First-principles data

| compound | symmetry | case | method | mean atomic volume [Å^3/atom] |
|---|---|---|---|---|
| ZnHg4Te5 | R3m | - | Stillinger-Weber (force field) | 32.5 |
| B5N2P2As | I-4m2 | -2% uniaxial strain along [001] | MACE-MPA-0 (machine-learned potential) | 9.7 |
| MgHgSeTe | P3m1 | - | HSE06 hybrid DFT | 31.2 |
| FrLi3S2 | P-3m1 | +2% biaxial strain parallel to (10-10) | DFT (PBEsol) | 32.9 |
| In4As2PSb | I-4 | +1% biaxial strain in the (001) plane | HSE06 hybrid DFT | 29.5 |
| LuWO4 | P2/c | +2.4% biaxial strain parallel to (010) | r2SCAN meta-GGA | 12.0 |
| Al2TeS | C2/m | - | r2SCAN+D3(BJ) | 26.6 |
| CaS2O6 | R3 | - | SevenNet-0+D3(BJ) (machine-learned potential) | 16.0 |
| Hf2NbIn | Cmmm | - | MS0 | 20.4 |
| Zr3Pt2RuZn3 | P-62m | - | DFT (PBEsol) | 16.7 |
| Ba3Mg3AsP2H3 | R3 | - | vdW-DF-C09 | 21.0 |
| chalcopyrite zinc tin diphosphide | I-42d | uniaxial [001] strain of -0.8% | DFT-LDA | 21.6 |
| TiMoGe4 | Cmmm | - | OFR2 | 15.3 |
| RbAgSeTe2 | C2/c | - | r2SCAN meta-GGA | 33.3 |
| Pt4Pd3Au5 | Cm | - | r2SCAN-L | 16.5 |
| TaSi5C6 | P3m1 | - | DFT (PBEsol) | 10.9 |